Simulation summary

harmonic transition-state theory on r2SCAN+rVV10//rev-vdW-DF2 predicts that CH2CNC(a) → CH2C(a) + CN(a) on the ruthenium (0001) surface (remark: the same calculation in rev-vdW-DF2 missed its lab check on barriers) has a log10 of the forward rate coefficient in s⁻¹ at 200 °C of 8.9, a log10 of the forward rate coefficient in s⁻¹ at 300 °C of 9.7, a log10 of the forward rate coefficient in s⁻¹ at 400 °C of 10.3 and a log10 of the reverse rate coefficient in s⁻¹ per surface site at 300 °C, for unit coverages of the reacting species of 0.8.